First-principles data

RuBiPb [Fdd2, #43] / r2SCAN meta-GGA (remark: doubtful: the cell and its end members may not have kept one structure) / mixing energy relative to RuBi2 and RuPb2 in the Pnnm structure 67.56 meV atom⁻¹
Ru2BiPb3 [C2/m, #12] / HISS (remark: doubtful: the cell and its end members may not have kept one structure) / mixing energy relative to RuBi2 and RuPb2 in the Pnnm structure 71.14 meV atom⁻¹